Computed values

According to r2SCAN's bands with HSE06's correction to the gap (with spin-orbit coupling), sulvanite-type Cu3TaTe4 (temperature: 300, doping: 20) has a theoretical band gap with spin-orbit coupling, negative for an overlap of 1.62 eV.
According to r2SCAN's bands with HSE06's correction to the gap (with spin-orbit coupling), Rb3AuPb4 in Pmmn (temperature: 300, doping: 20) has a theoretical band gap with spin-orbit coupling, negative for an overlap of 0.71 eV.
At the r2SCAN's bands with HSE06's correction to the gap (with spin-orbit coupling) level, chalcopyrite CuGaTe2 in I-42d (temperature: 300, doping: 20) shows a theoretical band gap with spin-orbit coupling, negative for an overlap of 1.15 eV.
At the r2SCAN's bands with HSE06's correction to the gap (with spin-orbit coupling) level, YCu3S3 in R-3 (temperature: 300, doping: 20) shows a theoretical band gap with spin-orbit coupling, negative for an overlap of 2.21 eV.